Computed values

Formula & Space group & Case & Functional & Remark & Result \\
\hline
ordered In0.75Ga0.25P & R-3m & - & AM05 & doubtful: it includes the strain energy of another functional's geometry & ΔEf 0.00 eV atom⁻¹ \\
NiPt & R-3m & (11-20) in-plane biaxial strain of -0.5% & r2SCAN meta-GGA & - & minimum optical phonon frequency ω_min at the Γ point (imaginary modes negative) 131.3 cm⁻¹ \\
Be7CdS5Se3 & P3m1 & (0001) in-plane biaxial strain of +1.5% & r2SCAN meta-GGA & - & cell volume per atom 17.1 A^3/atom \\
LiAgNaSb & P6_3mc & - & DFT-LDA & - & ΔEf -0.36 eV atom⁻¹ \\